Computed values

With rev-vdW-DF2, we obtain for the band of the Ge-H stretch of GeH bonded to Ge and two Si (one mode per cell) at the reacting site before the step O-H* + Hf(NMe2)4 → O-Hf(NMe2)3* + HNMe2 on Si0.5Ge0.5(100), dimers OH-terminated on Si and H-terminated on Ge, alternating sides along the row (1.2 nm² supercell) (remark: not checked against measurements; one random arrangement of the alloy) an IR intensity per cell with the field normal to the surface of 32 km/mol.